Task: estimate the scalar-relativistic r2SCAN result for a neutral I atom interacting with a neutral Hg atom in vacuum (Hg → I (at rest), vs. E_lab, classical scattering on the repulsive part of V(r), lowest state found) (remark: not checked against measurements).
Answer: nuclear contribution to the stopping cross section at 258 eV 731 eV Å², nuclear contribution to the stopping cross section at 774 eV 1450 eV Å², nuclear contribution to the stopping cross section at 2581 eV 2830 eV Å² and nuclear contribution to the stopping cross section at 7742 eV 4740 eV Å²

Task: estimate the scalar-relativistic r2SCAN result for a neutral Te atom interacting with a neutral W atom in vacuum (Te → W (at rest), vs. E_lab, classical scattering on the repulsive part of V(r), lowest state found) (remark: not checked against measurements).
Answer: nuclear contribution to the stopping cross section at 169 eV 472 eV Å², nuclear contribution to the stopping cross section at 508 eV 911 eV Å², nuclear contribution to the stopping cross section at 1694 eV 1730 eV Å² and nuclear contribution to the stopping cross section at 5082 eV 2920 eV Å²